Simulation summary

Q: What does PBEsol on HSE06 geometries give for B substituting for Si (B(Si)) in β-carborundum (3C polytype, charge 0, spin 1/2, about C3v symmetry, nucleus: C with 1 B at 1.65 Å and 3 Si at 1.91 Å, 3.12 Å from the atom with the most spin, mean of 3 alike)?
A: The isotropic ¹³C hyperfine coupling a is 6.04 MHz, the axial ¹³C hyperfine coupling b (A∥ = a + 2b) is 3.99 MHz and the net spin on the atom (in its Voronoi cell) is 0.036 electrons.